Computed values

HSE06+BSE run on B5N4As [I-4, #82], in the B5N4P lattice finished: RI at 589 nm (incl. excitons) = 2.418
PBEsol run on Ca2Pd3 [Immm] finished: mean atomic volume = 20 Å^3/atom
PBEsol run on RhAl3 [Cmcm, #63] (remark: without LO-TO splitting) finished: highest optical phonon frequency at Γ = 390 cm⁻¹
PBEsol run on Cs3F2I [P-3m1, #164] finished: computed energy gap = 3.2 eV
PBEsol run on ordered GaP0.5Sb0.5 [I-42d, #122] finished: computed energy gap = 0.8 eV
SevenNet-l3i5 (machine-learned potential) run on In5Al2As4Bi3 [R3m, #160] finished: elastic stiffness coefficient c44 = 12.91 GPa, νH = 0.350, polycrystalline P-wave velocity = 3.233 km/s, S-wave velocity of the polycrystalline material = 1.554 km/s, elastic Debye temperature θD = 163.3 K
r2SCAN run on Ba2PtCu [Amm2] (remark: without LO-TO splitting) finished: highest optical phonon frequency at Γ = 138 cm⁻¹
PBEsol run on SnCdS2 [C2, #5] finished: mean atomic volume = 24 Å^3/atom